Calculated properties

A (010) slab of gadolinium zirconium oxide (Gd₂ZrO₅) in #62 was studied in r2SCAN, where its specific surface energy equals 1.11 J m⁻².
A (101) slab of thallium copper zirconium telluride (Tl₂Cu₂ZrTe₄) in #12 was studied in r2SCAN, where its specific surface energy equals 0.21 J m⁻².
Within r2SCAN, a (310) slab of intermetallic FeCo₄Al₃ in #229 is found to have a specific surface energy of 2.59 J m⁻².
Within r2SCAN, a (112̄3) slab of LiNbO3-type magnesium metastannate (remark: may be polar) is found to have a specific surface energy of 2.01 J m⁻².
The (11-20) surface of HfH2Te in R3m was studied in r2SCAN+rVV10, where its specific surface energy equals 0.80 J m⁻².
The (001) surface of Fe8Co2Ga in C2/m was studied in r2SCAN, where its specific surface energy equals 2.26 J m⁻².
Within r2SCAN, a (221) slab of intermetallic V₃Zn in #223 is found to have a specific surface energy of 2.35 J m⁻².
The (102) surface of Cu3InTe4 in P-4m2 was studied in r2SCAN+rVV10, where its specific surface energy equals 0.44 J m⁻².
Within r2SCAN+rVV10, a (001) slab of strontium tin telluride (SrSn₃Te₄) in #123 is found to have a specific surface energy of 0.32 J m⁻².
Within r2SCAN+rVV10, the (101) surface of calcium-ferrite-type CaGa2O4 in Pnma is found to have a specific surface energy of 1.63 J m⁻².
Within r2SCAN, a (105) slab of intermetallic Mn₃Co₄Al in #139 is found to have a specific surface energy of 2.53 J m⁻².
The (201) surface of B20 RuGe in P213 was studied in PBEsol, where its specific surface energy equals 2.04 J m⁻².
A (110) slab of stannite CuZn₂InSe₄ was studied in r2SCAN+rVV10, where its specific surface energy equals 0.56 J m⁻².
Within r2SCAN, a (211) slab of AgCuZnGeTe₄ in #82 is found to have a specific surface energy of 0.35 J m⁻².
Within r2SCAN+rVV10, a (213̄4) slab of bismuth scandium sulfide (Bi₃ScS₆) in #148 is found to have a specific surface energy of 0.47 J m⁻².
A (0001) slab of bismuth tin oxide (Bi₆SnO₁₂) in #148 was studied in r2SCAN, where its specific surface energy equals 0.41 J m⁻².